DFT results

indium gallium aluminum nitride (In2GaAl3N6) (space group P31c) was studied in DFT-PBE, where its hole conductivity effective mass (directional harmonic mean) equals 0.482 mₑ and its ΔE relative to the P31m ordered structure (67% unlike pairs) equals 8.675 meV/atom.
YSc2InN4 (space group P2/m) was studied in AM05, where its hole conductivity effective mass (directional harmonic mean) equals 0.397 mₑ.
Within DFT-PBE, cubic BaTiO3 (space group Pm-3m) (-4.5% biaxial strain in the (110) plane, other dimensions held) (remark: doubtful) is found to have a hole conductivity effective mass (directional harmonic mean) of 1.082 mₑ.
Li2TaNbO6 (space group R3) was studied in DFT-PBE, where its hole conductivity effective mass (directional harmonic mean) equals 1.831 mₑ.
aluminum molybdenum oxide (Al6MoO12) (space group R-3) ([11-20], [1-100] shear strain component = +1.12%) was studied in SCAN (remark: doubtful), where its hole conductivity effective mass (directional harmonic mean) equals 1.015 mₑ.
Within DFT-PBE, lead aluminum hafnium oxide (PbAl2HfO6) (space group R32) is found to have a hole conductivity effective mass (directional harmonic mean) of 1.371 mₑ.
WMoSe2Te2 (space group P3m1) (at 1 GPa) was studied in PBE+D3(BJ), where its hole conductivity effective mass (directional harmonic mean) equals 1.011 mₑ.
Within DFT-PBEsol, SiGe5N8 (space group Pm) (+1.5% axial strain along [001] at fixed cross-section) (remark: doubtful) is found to have a hole conductivity effective mass (directional harmonic mean) of 4.416 mₑ.
SnSSe (space group Cm) was studied in PBE+D3(BJ), where its hole conductivity effective mass (directional harmonic mean) equals 0.561 mₑ.
β-Ge3N4 (space group P63/m) (+2% biaxial (0001) strain at constant perpendicular cell length) was studied in DFT-PBE (remark: doubtful), where its hole conductivity effective mass (directional harmonic mean) equals 3.841 mₑ and its energy relative to the unstrained structure equals 12.30 meV/atom.
Within DFT-PBE, strontium tantalum oxide (Sr2Ta2O7) (space group Fd-3m) is found to have a hole conductivity effective mass (directional harmonic mean) of 1.373 mₑ.
barium strontium zirconium oxide (BaSrZr2O6) (space group P4/mmm) was studied in TPSS (remark: doubtful), where its hole conductivity effective mass (directional harmonic mean) equals 1.247 mₑ.
Within DFT-PBE, La2Y3LuO9 (space group Cm) (-3% biaxial strain in the (100) plane, other dimensions held) (remark: doubtful) is found to have a hole conductivity effective mass (directional harmonic mean) of 3.997 mₑ.
OICl (space group R-3) was studied in RPBE+D3, where its hole conductivity effective mass (directional harmonic mean) equals 1.218 mₑ.
Within SCAN, strontium hafnium oxide (SrHfO3) (space group P4/mbm) is found to have a hole conductivity effective mass (directional harmonic mean) of 1.219 mₑ.
Within DFT-r2SCAN, strontium gallium hafnium oxide (SrGa2HfO6) (space group Imm2) (remark: doubtful) is found to have a hole conductivity effective mass (directional harmonic mean) of 1.607 mₑ.